With r²SCAN ΔSCF on r²SCAN+rVV10 geometries, we obtain for an F atom (in F3Si; bonded to Si, and to Hf of the surface) of reacted SiF4 (split into F3Si (on Hf and O) and F (on Hf)) on surface-fluorinated monoclinic HfO2(001) bearing 7.6 bridging fluorine atoms per square nanometer (coverage 0.95 per nm²) (remark: not checked against measurements; one of several forms of this termination; the surface is metastable, as it has a lower form; other products may be lower) a F 1s XPS chemical shift referenced to the F atom bonded to Si in the free SiF4 molecule of -0.81 eV, a F 1s BE shift, initial-state part (reference: F bonded to Si in gas-phase SiF4) of 0.98 eV and a final-state contribution to the F 1s core-level shift relative to F bonded to Si in gas-phase SiF4 of -1.79 eV.